At the SevenNet-0 (machine-learned potential) level, IrNiPtCu3 (space group P3m1) (1 + 1 superlattice) shows an elastic constant C44 of 45.25 GPa, a highest zone-centre vibration of the computed cell of 246.9 cm⁻¹, a Poisson's ratio (Hill average) of 0.370, a longitudinal speed of sound in a polycrystal of 4.340 km/s, a transverse speed of sound in a polycrystal of 1.972 km/s and an elastic Debye temperature of 280.1 K.
According to PET-MAD-S 1.6 (machine-learned potential), InGaPBi (space group P3m1, #156) has an elastic constant C44 of 18.25 GPa, a highest zone-centre vibration of the computed cell of 293.6 cm⁻¹, a Poisson's ratio (Hill average) of 0.331, a longitudinal speed of sound in a polycrystal of 3.325 km/s, a transverse speed of sound in a polycrystal of 1.672 km/s and an elastic Debye temperature of 182.2 K.
According to SevenNet-0 (machine-learned potential), NiCo₂Fe (space group P3m1, #156) has an elastic constant C44 of 75.03 GPa, a Poisson's ratio (Hill average) of 0.304, a longitudinal speed of sound in a polycrystal of 5.692 km/s, a transverse speed of sound in a polycrystal of 3.020 km/s and an elastic Debye temperature of 461.1 K.
At the PET-OMAD-S (machine-learned potential) level, KGeSb (space group P6₃mc, #186) shows an elastic constant C44 of 15.87 GPa, a highest zone-centre vibration of the computed cell of 212.3 cm⁻¹, a Poisson's ratio (Hill average) of 0.258, a longitudinal speed of sound in a polycrystal of 3.393 km/s, a transverse speed of sound in a polycrystal of 1.938 km/s and an elastic Debye temperature of 203.5 K.
According to PET-OMAD-S (machine-learned potential), TaSiC₂ (space group P6₃mc, #186) has an elastic constant C44 of 54.79 GPa and a highest zone-centre vibration of the computed cell of 744.3 cm⁻¹.
At the PET-OMat-S (machine-learned potential) level, Cu₃TeSe (space group P4mm, #99) (superlattice with a 1 + 1 repeat) shows an elastic constant C44 of 21.42 GPa, a highest zone-centre vibration of the computed cell of 204.9 cm⁻¹, a Poisson's ratio (Hill average) of 0.344, a longitudinal speed of sound in a polycrystal of 3.748 km/s, a transverse speed of sound in a polycrystal of 1.829 km/s and an elastic Debye temperature of 232.8 K.
At the EAM (force field) level, Fe4PdPtNi2 (space group P4/mmm) (1 + 1 superlattice) shows an elastic constant C44 of 82.78 GPa, a Poisson's ratio (Hill average) of 0.362, a longitudinal speed of sound in a polycrystal of 4.434 km/s, a transverse speed of sound in a polycrystal of 2.059 km/s and an elastic Debye temperature of 300.8 K.
At the MACE-MPA-0+D3(BJ) (machine-learned potential) level, MoSeTe (space group P6̄m2, #187) shows an elastic constant C44 of 12.08 GPa, a highest zone-centre vibration of the computed cell of 315.5 cm⁻¹ and a Poisson's ratio (Hill average) of 0.269.